transition-state theory on rev-vdW-DF2//r²SCAN+rVV10 run on bare Ru(0001), reaction Hf(NMe2)4 → C8H23HfN4* + H* (by C-H scission; Hf(NMe2)4 = tetrakis(dimethylamido)hafnium) at a full inhibitor layer of benzenethiol (bound by PhSH → C6H5* + S* + ½ H2; 1.9 per nm²), 1.57 nm² cell, gas at 10 Pa (remark: not checked against measurements; assumes that the H is carried off; the inhibitors move aside, over an unknown barrier; with estimated vibrations) finished: log10(net TOF / s⁻¹) at 150 °C, without competing reactions = -12.1, log10(net TOF / s⁻¹) at 250 °C, without competing reactions = -11.1, log10(net TOF / s⁻¹) at 350 °C, without competing reactions = -10.3
one-shot HSE06 on r²SCAN+rVV10 orbitals and geometries run on m-HfO₂ (110) slab in vacuum (P21/c, 8 cation layers), after adsorption of 2 H₂O per 38 Å² on each of the two surfaces (remark: not checked against measurements; sensitive to the arrangement of H; the k-mesh can miss a band edge) finished: E_vac − E_CBM(bulk) averaged over both faces = 0.72 eV
r²SCAN+rVV10 run on W(110) with 8.0 F/nm² on the terrace, etch step *WOF + *F → WOF2(g) (the W is an adatom, and takes F from the terrace), in-plane supercell area: 1.13 nm2 (remark: not checked against measurements; a higher saddle may lie on the way; a structure isn't fully relaxed; its electronic state is in doubt; other bonds change too; the open-shell product is less sure; the saddle may be that of another motion) finished: overall barrier including desorption (largest rise from any state to a later one) = 4.83 eV
rev-vdW-DF2 run on single Ni-for-Ta substitution 0.8 Å under the terminating Si plane of TaSi₂(101̄2) finished: Ni z-coordinate relative to the top atoms of the clean slab (positive towards vacuum) = -1.15 Å, Δr(Ni) relative to the lattice site = 0.37 Å, d_min(Ni–Si) = 2.29 Å, atoms-in-molecules (AIM) charge of nickel = -0.33 e, maximal displacement magnitude among host atoms = 0.74 Å
CCSD(T)//ωB97X-D3(BJ) run on gas-phase bond fission of MoBr₄ yielding MoBr₃ + Br (remark: not checked against measurements) finished: D_0 = 2.81 eV
r²SCAN+rVV10//rev-vdW-DF2 run on HCOO adsorbed on CO-precovered Rh(111) with 9.9 CO per nm², periodic surface cell of 1.01 square nanometres (remark: the same calculation in rev-vdW-DF2 missed its lab check on clean surfaces; the slab's lower magnetic state isn't used) finished: E_form (ref. H₂O(g), CH₄(g), H₂(g)) = 1.66 eV, shift in adsorption energy vs. the clean surface (positive if weaker) = 0.50 eV
ωB97M-V/SMD//B3LYP-D4 run on second intermediate in Ga–P bond cleavage of GaCl₂(H₂O)-PH₂ (GaP cluster model) by HCl in water, 3 further explicit waters, etchant at 1 mol/L, its parts already together, a path on which the metal first binds the new group; at this point: with the bond whole and a new group other than water on the metal finished: Ga(central)–P(leaving) Wiberg index = 0.51, intrinsic atomic orbital (IAO) charge on the Ga center = 0.76 e, IAO partial charge of the leaving phosphorus atom = 0.26 e
r²SCAN+rVV10//rev-vdW-DF2 run on TiHN* dissociation into TiH* and N* on the N/Ti-terminated TiN(100) surface (remark: the same calculation in rev-vdW-DF2 missed its lab check; the saddle has no imaginary mode on a rigid slab) finished: energy barrier for the surface reaction from the adsorbed initial state = 3.26 eV
LAK on r²SCAN geometries run on low-density amorphous InGaZnO₄ (4.75 g/cm³), Zn atom (bonded to 4 O and 1 H; to 5 O without the defect; 1.74 Å from the defect) at an O vacancy holding one H (charge -1; as H on metal; the missing O was bonded to 1 In, 1 Ga and 2 Zn; nearest metals Zn at 1.7 Å, Ga at 2.0 Å, Zn at 2.3 Å, In at 2.5 Å and Zn at 3.2 Å) (remark: such values missed their lab check; a learned potential made the glass; it may ionize in a larger cell; metals trap two of the electrons, and in HSE06 such forms are almost never as stable as charge +1) finished: ⁶⁷Zn C_Q = 13.5 MHz
r²SCAN+rVV10//rev-vdW-DF2 run on acac adsorbed on Al-terminated θ-CuAl2(001) precovered with 10.9 O per nm², 1.83 nm² cell, acac: acetylacetonate (remark: the same calculation in rev-vdW-DF2 missed its lab check on clean surfaces; the surface itself rearranges; the layer rearranges into a higher form than its reference, and a lower one may exist; an adsorbed state may be short-lived; the layer has a lower arrangement that the search missed; the clean surface's cell may differ in width) finished: shift in adsorption energy vs. the clean surface (positive if weaker) = -0.14 eV
HSE06 run on α-quartz SiO₂, V_O-Al_Si, charge 0, spin 1/2, about C1 symmetry, nucleus: Si with 3 O at 1.60 to 1.61 Å, with the most spin (remark: this charge is never the stable one; the isotropic part lacks core polarization) finished: isotropic hyperfine interaction with the ²⁹Si nucleus = -712 MHz, anisotropic ²⁹Si hyperfine constant b (A∥ = a + 2b) = -45.1 MHz
r2SCAN run on cation–anion co-doped tetragonal HfO₂ (P42/nmc) with Al on 12.5% of cation sites and F on 6.25% of anion sites, stress-free, Hf₂₈Al₄O₆₀F₄ SQS supercell, one configuration (remark: not checked against measurements; the tetragonal cell is distorted, and is tetragonal only on average; the cell is held, and may deform if free) finished: ε_∞ (mean) = 4.41
HSE06 run on sapphire (Al₂O₃), V_Al, charge +2, spin 3/2, about C1 symmetry, nucleus: O with 4 Al at 1.86 to 2.06 Å, 2.29 Å from the atom with the most spin (remark: a lower, rearranged state exists; the state is in doubt) finished: spin-up minus spin-down p occupation in the atom's PAW sphere = 0.129 electrons
ωB97M-V/C-PCM//B3LYP-D4 with no outer waters run on aqueous equilibrium [Sn(H2O)6]⁴⁺ + Cl⁻ ⇌ [SnCl(H2O)5]³⁺ + H2O (remark: the same calculation in ωB97M-V/SMD missed its lab check) finished: log₁₀ K_bind (25 °C) = 28.7
r²SCAN+rVV10 run on planar-constrained hexagonal h-Al₀.₆₇Sc₀.₃₃N with 8.33% of the cations replaced by Y, lattice-matched in plane to wurtzite (0001), biaxially strained by +3%, one SQS supercell (Al₂₈Sc₁₆Y₄N₄₈) (remark: not checked against measurements) finished: a-axis lattice parameter = 3.426 Å, c = 4.442 Å
rev-vdW-DF2 run on hydroxylated monoclinic ZrO₂(1̄11) (bridging OH density 4.5 nm⁻²), band of the O-H stretch of OH bonded to Hf and Zr (one mode per cell) at the reacting site after the step O-H* + HfCl4 → O-HfCl3* + HCl, slab model with a cell area of 1.3 nm² (remark: the product may have lower forms) finished: d_avg of the bonds involved in the stretching mode = 0.973 Å